r2SCAN+rVV10 gives MgCd<sub>4</sub>S<sub>5</sub> (space group I-4) a r2SCAN-BTE κ<sub>l</sub> ∥ a at 300 K of 7.32 W/m-K, a component of the lattice thermal conductivity tensor along b at 300 K (DFT-r2SCAN, BTE) of 7.32 W/m-K, a lattice contribution to the c-axis thermal conductivity at 300 K from Boltzmann transport theory at the r2SCAN level of 5.81 W/m-K, a Λ<sub>50</sub> at 300 K (phonon BTE, r2SCAN) of 188.5 nm, an average lattice thermal conductivity κ<sub>L</sub> at 300 K without isotope scattering (Boltzmann transport equation, r2SCAN) of 6.95 W/m-K and a 4ph scattering rate Γ<sub>4ph</sub> normalised by the total rate for heat-carrying modes at 300 K (BTE with r2SCAN force constants) of 21.7 %.
r2SCAN+rVV10 predicts that CeOBr<sub>2</sub> (space group P6<sub>3</sub>/mmc) has a r2SCAN-BTE κ<sub>l</sub> ∥ a at 300 K of 4.56 W/m-K, a component of the lattice thermal conductivity tensor along b at 300 K (DFT-r2SCAN, BTE) of 4.56 W/m-K, a lattice contribution to the c-axis thermal conductivity at 300 K from Boltzmann transport theory at the r2SCAN level of 1.15 W/m-K, a Λ<sub>50</sub> at 300 K (phonon BTE, r2SCAN) of 21.5 nm, an average lattice thermal conductivity κ<sub>L</sub> at 300 K without isotope scattering (Boltzmann transport equation, r2SCAN) of 3.44 W/m-K and a 4ph scattering rate Γ<sub>4ph</sub> normalised by the total rate for heat-carrying modes at 300 K (BTE with r2SCAN force constants) of 9.0 %.
r2SCAN predicts that Hf2O(PO4)2 (space group Cmce) has a r2SCAN-BTE κ<sub>l</sub> ∥ a at 300 K of 7.65 W/m-K, a component of the lattice thermal conductivity tensor along b at 300 K (DFT-r2SCAN, BTE) of 5.24 W/m-K, a lattice contribution to the c-axis thermal conductivity at 300 K from Boltzmann transport theory at the r2SCAN level of 5.08 W/m-K, a Λ<sub>50</sub> at 300 K (phonon BTE, r2SCAN) of 44.5 nm, an average lattice thermal conductivity κ<sub>L</sub> at 300 K without isotope scattering (Boltzmann transport equation, r2SCAN) of 6.00 W/m-K and a 4ph scattering rate Γ<sub>4ph</sub> normalised by the total rate for heat-carrying modes at 300 K (BTE with r2SCAN force constants) of 11.0 %.
r2SCAN gives TmHO (space group P-43m) a r2SCAN-BTE κ<sub>l</sub> ∥ a at 300 K of 13.50 W/m-K, a component of the lattice thermal conductivity tensor along b at 300 K (DFT-r2SCAN, BTE) of 13.50 W/m-K, a lattice contribution to the c-axis thermal conductivity at 300 K from Boltzmann transport theory at the r2SCAN level of 13.50 W/m-K, a Λ<sub>50</sub> at 300 K (phonon BTE, r2SCAN) of 66.0 nm, an average lattice thermal conductivity κ<sub>L</sub> at 300 K without isotope scattering (Boltzmann transport equation, r2SCAN) of 13.52 W/m-K and a 4ph scattering rate Γ<sub>4ph</sub> normalised by the total rate for heat-carrying modes at 300 K (BTE with r2SCAN force constants) of 4.3 %.